## cubic YHO (F-43m)
PBEsol, fully quasi-harmonic results
mean linear thermal expansion coefficient at 300 K (full QHA, PBEsol): 9.0 ×10⁻⁶ K⁻¹

## Cd3TeO6 (R-3)
r2SCAN+rVV10 results
average volume per atom: 13.4 Å^3/atom

## orthorhombic AsCl5 (Pmmn)
r2SCANh results
calculated band gap Eg: 2.62 eV

## LiTbMo2O8 (C2)
DFT-r2SCAN results
formation energy ΔEcp relative to the most competing phases: -4 meV per atom

## orthorhombic LiBF4 (Cmcm)
DFT-HSE06 results
calculated band gap Eg: 11.24 eV

## BaCaGe (P4/nmm), temperature: 300
scattering in proportion to the density of states in r2SCAN with spin-orbit coupling results
Seebeck coefficient S at 300 K and zero doping for a scattering rate proportional to the density of states: -264 μV K⁻¹

## LiGaSi2O6 (C2/c)
DFT-HSE06 results
magnetic moment: 0.00 Bohr magnetons per atom

## trigonal HgAsO3 (P-31m)
HSE06+D3 results
calculated band gap Eg: 2.73 eV

## SbOCl (C2/m)
the Bethe-Salpeter equation (on r2SCAN's bands) results
BSE-calculated electron–hole binding energy of the lowest-lying spin-singlet exciton: 0.316 eV
first bright exciton energy above S1: 0.000 meV

## tetragonal BaCdSbP (P4/nmm)
r2SCAN+rVV10, for the best-conducting or the mean polarisation results
lowest plasmon energy for the electric field along the most conductive direction or averaged over directions: 12.34 eV

## orthorhombic CsPbAs (Imm2)
r2SCAN+rVV10 results
average volume per atom: 37.8 Å^3/atom

## orthorhombic Ru7GaSi5P (P2_12_12_1)
DFT-r2SCAN results
magnetic moment: 0.00 Bohr magnetons per atom

## rhombohedral LiIn2P2 (R-3m), gap: own, wavelength: 589, thickness: 500
r2SCAN with independent particles and r2SCAN's gap results
high-frequency dielectric constant ε∞ in the independent-particle approximation: 10.37

## orthorhombic Li2TiS3 (Fddd)
DD-r2SCANH results
bandgap difference (lowest direct − fundamental, DD-r2SCANH): 0.00 eV

## BiNbO4 (Cmc21)
HSE06, of the electrons alone, at long wavelengths results
birefringence: 0.116
RI: 2.306

## cubic Li2As (Fm-3m)
anisotropic Eliashberg theory in PBEsol results
anisotropic Eliashberg Tc: 5.0 K